With r2SCAN, we obtain for Cs$_2$AcLaSeS$_3$ (space group Pm, #6) a static k value of 12.0.
With r2SCAN, we obtain for Ag$_2$SiS$_3$ (space group Cmc2$_1$, #36) an atomic volume of 21.3 Å³ per atom.
With PBEsol, we obtain for GeNi$_3$Si$_2$ (space group P4mm, #99) (constrained to the PtNi$_3$Si$_2$ lattice) a D(E) averaged from about 0.2 eV below to about 0.2 eV above E$_F$ of 0.457 states/eV per atom, a ħω_p (directional average) of 5.210 eV, a ħω_p,ab of 4.962 eV, an intraband plasma frequency ω$_p$ (E ∥ c) of 5.674 eV, an orientation-averaged ρλ product of 10.11 10⁻¹⁶ Ω m² and an in-plane ρ$_0$ × λ (⊥ c) of 11.26 10⁻¹⁶ Ω m².
Calculations on Ca$_3$Ga$_2$O$_6$ (space group I4/mmm, #139) with MS-PBEl yield a m$_h$* (harmonic average over directions) of 1.096 m_0.